Computed values

compound & system & method & remark & thermodynamically stable charge state for all Fermi levels in the gap of amorphous InGaZnO4 [e] \\
\hline
an O vacancy with added Cl near the interface of amorphous Al2O3 on amorphous InGaZnO4 & 0.7 Å into the amorphous InGaZnO4 from interface 2 & r2SCAN & one site in one model; shallow levels aren't counted & 1 \\
vacant O site with 2 additional F near the a-SiO2/a-InGaZnO4 interface (model #2) & 2.3 Å deep in a-InGaZnO4, measured from interface 1 & HSE06 & one site in one model; shallow levels aren't counted & 0.00 \\